1. Y3AlInN5 [Imm2]: r2SCAN meta-GGA mean distance from Al to its 6 nearest neighbours 2.262 Å
2. Al6As5Se [C2/m, No. 12]: DFT (PBEsol) mean distance from Al to its 6 nearest neighbours 2.631 Å
3. Al3GaSe3S2 [Cm]: r2SCAN meta-GGA mean distance from Al to its 6 nearest neighbours 2.582 Å, mean distance from Ga to its 6 nearest neighbours 2.701 Å
4. YAl2In3Te6 [C2/m, No. 12]: r2SCAN meta-GGA mean distance from Al to its 6 nearest neighbours 2.865 Å
5. AlSbO4 [C2/m, No. 12]: HSE06 hybrid DFT mean distance from Al to its 6 nearest neighbours 1.926 Å
6. La4Al3GaO12 [P-1, No. 2]: DFT (PBEsol) mean distance from Al to its 6 nearest neighbours 1.904 Å
7. YAl2InN4 [C2/m]: DFT (PBEsol) mean distance from Al to its 6 nearest neighbours 2.112 Å
8. Y4AlS6 [C2, No. 5]: r2SCAN meta-GGA mean distance from Al to its 6 nearest neighbours 2.554 Å, mean distance from Y to its 6 nearest neighbours 2.754 Å
9. AlGa3Se3S2 [Cm, No. 8]: r2SCAN meta-GGA mean distance from Al to its 6 nearest neighbours 2.543 Å, mean distance from Ga to its 6 nearest neighbours 2.667 Å
10. AlGaGeO5 [Cmc2_1, No. 36]: r2SCAN meta-GGA mean distance from Al to its 6 nearest neighbours 1.933 Å
11. Mg2GaAl2InO8 [Cm]: HSE06 hybrid DFT mean distance from Al to its 6 nearest neighbours 1.952 Å, mean distance from In to its 6 nearest neighbours 2.118 Å
12. α-CaAlF5 [C2/c]: HSE06 hybrid DFT mean distance from Al to its 6 nearest neighbours 1.817 Å
13. K2Fe2AlGaH12 [C2, No. 5]: r2SCAN meta-GGA mean distance from Al to its 6 nearest neighbours 1.791 Å
14. WAlO4 [C2/m, No. 12]: HSE06 hybrid DFT mean distance from Al to its 6 nearest neighbours 1.902 Å
15. ScAl5As5Se [P1, No. 1]: DFT (PBEsol) mean distance from Al to its 6 nearest neighbours 2.637 Å
16. InAl3O6 [Cm, No. 8]: r2SCAN meta-GGA mean distance from Al to its 6 nearest neighbours 2.003 Å